Compound & Space group & Case & Method & Result \\
\hline
SiC & P6₃mc & 4H polytype, in shear on (11-20) along [0001], other stresses relaxed & r2SCAN meta-GGA & deformation energy (21% strain in shear) 235.2 meV per atom; deformation energy (24.5% strain in shear) 314.6 meV per atom; deformation energy (28% strain in shear) 402.5 meV per atom; deformation energy (31.5% strain in shear) 497.7 meV per atom \\
GaAs & F-43m & in biaxial tension in (100), equal strains in the plane, free along its normal & r2SCAN meta-GGA & strain energy at 12% biaxial strain 190.4 meV per atom; strain energy at 14% biaxial strain 246.9 meV per atom; strain energy at 16% biaxial strain 306.6 meV per atom; strain energy at 18% biaxial strain 368.0 meV per atom; strain energy at 20% biaxial strain 430.2 meV per atom; strain energy at 21.1% biaxial strain 463.3 meV per atom \\
SiO2 & P3121 & α-quartz structure, in tension along [2-1-10], other stresses relaxed & r2SCAN meta-GGA & energy relative to the unstrained structure at 15% tensile strain 88.8 meV per atom; energy relative to the unstrained structure at 17.5% tensile strain 125.8 meV per atom; energy relative to the unstrained structure at 20% tensile strain 169.4 meV per atom; energy relative to the unstrained structure at 22.5% tensile strain 219.6 meV per atom; energy relative to the unstrained structure at 25% tensile strain 276.0 meV per atom; energy relative to the unstrained structure at 27.5% tensile strain 338.4 meV per atom \\